Calculated properties

HSE06 on r2SCAN+rVV10 geometries predicts that a free-standing (110) film of 6 cation layers cut from tetragonal (P42/nmc) Hf0.5Zr0.5O2 (indexed on a 3.6 × 3.6 × 5.2 Å cell, Hf and Zr in alternate planes, with 4 H2O taken up on each face per 26 Å² cell) (remark: the same calculation in r2SCAN+rVV10 missed its lab check; the bare film is only metastable) has an energy change from the bare film (per H2O taken up, negative if favorable) of -1.065 eV.